First-principles data

a-InGaZnO₄ cooled at a rate of 3 × 10¹² K/s, O atom (bonded to 2 In and 1 Zn; 3.19 Å from the defect) at interstitial H (charge -1; as H on metal; nearest metals Zn at 1.6 Å, In at 1.8 Å, In at 3.4 Å, In at 3.4 Å and Zn at 3.4 Å); HSE06 on r2SCAN geometries (remark: such values missed their lab check; a learned potential made the glass; usually not the lowest form at this charge; includes a lasting rearrangement of the glass); electric quadrupole coupling constant C_Q of the O-17 nucleus: 5.42 MHz